DFT results

At the GGA-PBEsol level, α-silicon nitride (under biaxial strain of -3% in the (0001) plane, other dimensions fixed) shows a CBM effective mass of 0.66 m_e. As measured, Si3N4 (amorphous) has an electron mass of 0.5 m_e (film, approximate value). According to GGA-PBEsol, orthorhombic Ba2BiTaO6 in Pmm2 has a CBM effective mass of 1.01 m_e. According to r²SCAN, monoclinic ZrGeSi2O8 in P2/m ((100)-plane biaxial strain: -1%) has a CBM effective mass of 0.76 m_e. According to GGA-PBE, tetragonal ordered LiTa0.5Nb0.5O3 in P4/m has a CBM effective mass of 0.46 m_e. At the LDA+U level, orthorhombic AsNbO4 in Cmcm (remark: doubtful) shows a CBM effective mass of 0.53 m_e. At the PBE+D3(BJ) level, demicheleite-(Cl) (BiSCl) in Pnma (-3% uniaxial strain along [010]) shows a CBM effective mass of 0.69 m_e. According to PW91, rhombohedral LaLuSc2O6 in R3 has a CBM effective mass of 1.59 m_e. At the GGA-PBE level, rhombohedral CuAlTi2O6 in R3 (remark: doubtful) shows a CBM effective mass of 3.23 m_e.